crystal  system  theory  remark  ¹⁷O quadrupolar coupling constant C_Q [MHz]  EFG asymmetry parameter η
low-density amorphous InGaZnO4 (5.24 g/cm³)  O atom (bonded to 1 In, 2 Ga and 1 Zn; to 1 In and 2 Ga without the defect; 3.89 Å from the defect) at interstitial H (charge +1; as a hydroxyl; nearest metals Ga at 2.3 Å, Zn at 2.6 Å, Zn at 2.8 Å, Ga at 3.3 Å and In at 3.5 Å)  DFT (r2SCAN)  such values missed their lab check; a learned potential made the glass  3.91  0.50